Simulation summary

compound, theory, remark, "adsorption Gibbs free energy ΔG_ads(T, p) at T = 200 °C and p = 10 Pa, harmonic approximation [eV]", "adsorption Gibbs free energy ΔG_ads(T, p) at T = 300 °C and p = 10 Pa, harmonic approximation [eV]", "adsorption Gibbs free energy ΔG_ads(T, p) at T = 400 °C and p = 10 Pa, harmonic approximation [eV]"
SiCl3CH3 adsorbed on Si-terminated MnP-type RhSi(011) (axes b < a < c), optB88-vdW//rev-vdW-DF2, the same calculation in rev-vdW-DF2 missed its lab check on binding energies, 0.62, 0.85, 1.09